Computed values

hybrid DFT (HSE06) gives TiMoSb in I4mm a density of states within about 0.2 eV of the Fermi level of 0.678 states/eV per atom and a mean Fermi velocity of 4.906 10⁵ m/s.
HISS gives Zr2Se in P6_3/mmc a density of states within about 0.2 eV of the Fermi level of 0.382 states/eV per atom.
DFT (PBEsol) predicts that TaZrCrRu in P4mm has a density of states within about 0.2 eV of the Fermi level of 0.713 states/eV per atom, a mean Fermi velocity of 3.929 10⁵ m/s, a spin polarisation near the Fermi level of -8.49 % and a largest spin moment on one atom of 0.574 μB.
DFT (r2SCAN) predicts that ScAgCuIn in F-43m has a density of states within about 0.2 eV of the Fermi level of 0.361 states/eV per atom and a mean Fermi velocity of 6.274 10⁵ m/s.
hybrid DFT (HSE06) predicts that BaLa2O3 in P-3m1 has a density of states within about 0.2 eV of the Fermi level of 0.260 states/eV per atom.
DFT (PBEsol) predicts that Au5SiP in P4/mmm has a density of states within about 0.2 eV of the Fermi level of 0.288 states/eV per atom.
DFT (r2SCAN) predicts that LaNiGa3 in I-4m2 has a density of states within about 0.2 eV of the Fermi level of 0.482 states/eV per atom.
MS-PBEl predicts that TaRhFe in P63/mmc has a density of states within about 0.2 eV of the Fermi level of 0.549 states/eV per atom.
DFT (r2SCAN) gives CuAl5 in P-1 a density of states within about 0.2 eV of the Fermi level of 0.326 states/eV per atom.
hybrid DFT (HSE06) predicts that Mg2Pt6C in Fm-3m (constrained to the Mg2Rh6C lattice) has a density of states within about 0.2 eV of the Fermi level of 0.071 states/eV per atom.
DFT (LDA) predicts that Nb3Cu in Pm-3n has a density of states within about 0.2 eV of the Fermi level of 1.341 states/eV per atom.
AM05 gives LaGe5 in Immm ((100) plane strained biaxially by +2.25%) a density of states within about 0.2 eV of the Fermi level of 0.448 states/eV per atom.
DFT (LDA) gives PdAu3Zn4 in P4/mmm a density of states within about 0.2 eV of the Fermi level of 0.270 states/eV per atom.
MS-B86bl gives VRu2Zn in P4/mmm (-1.5% uniaxial deformation along [110]) a density of states within about 0.2 eV of the Fermi level of 0.659 states/eV per atom, a mean Fermi velocity of 3.635 10⁵ m/s, an energy relative to the unstrained cell of 3.105 meV/atom and a uniaxial stress, positive in tension of -4.838 GPa.
DFT (PBEsol) predicts that MgTiCu4 in Cmmm has a density of states within about 0.2 eV of the Fermi level of 0.442 states/eV per atom, a shear modulus (Hill average) of 43.93 GPa, a Young's modulus (Hill average) of 118.3 GPa, a Poisson's ratio (Hill average) of 0.347, a longitudinal speed of sound in a polycrystal of 5.214 km/s and a transverse speed of sound in a polycrystal of 2.525 km/s.
DFT (PBEsol) predicts that CsCl-type PdIn (+2% biaxial (111) strain at constant perpendicular cell length) has a density of states within about 0.2 eV of the Fermi level of 0.377 states/eV per atom, a mean Fermi velocity of 9.394 10⁵ m/s, an energy relative to the unstrained cell of 11.91 meV/atom and a mean in-plane stress, positive in tension of 5.315 GPa.
optB86b-vdW gives MgAuZn2 in I4/mmm (on the lattice of MgPdZn2) a density of states within about 0.2 eV of the Fermi level of 0.326 states/eV per atom and a mean Fermi velocity of 9.296 10⁵ m/s.
HISS gives TiMo7 in P4/mmm ((001) plane strained biaxially by -2%) (remark: doubtful: the k-mesh, or the interpolation on it, may be too coarse) a density of states within about 0.2 eV of the Fermi level of 0.414 states/eV per atom.
DFT (PBEsol) predicts that SrAgO2 in P4/mmm (ε = +1.6% along [001], all other strain components zero) has a density of states within about 0.2 eV of the Fermi level of 0.155 states/eV per atom, a mean Fermi velocity of 8.251 10⁵ m/s, an energy relative to the unstrained cell of 1.559 meV/atom and a uniaxial stress, positive in tension of 2.120 GPa.
LDA (VWN) predicts that LaPd4Zn in Cmmm has a density of states within about 0.2 eV of the Fermi level of 0.383 states/eV per atom.
hybrid DFT (HSE06) gives La2Ag in I4/mmm (remark: doubtful) a density of states within about 0.2 eV of the Fermi level of 1.143 states/eV per atom.
N12 gives W2Co in I4/mcm a density of states within about 0.2 eV of the Fermi level of 0.920 states/eV per atom.
HISS predicts that FeGa2Si in P6_3/mmc (-3.6% biaxial (0001) strain at constant perpendicular cell length) has a density of states within about 0.2 eV of the Fermi level of 0.233 states/eV per atom, an energy relative to the unstrained cell of 58.61 meV/atom and a mean in-plane stress, positive in tension of -22.05 GPa.
DFT (LDA) gives Zr4MgSiC2 in P-6m2 a density of states within about 0.2 eV of the Fermi level of 0.597 states/eV per atom.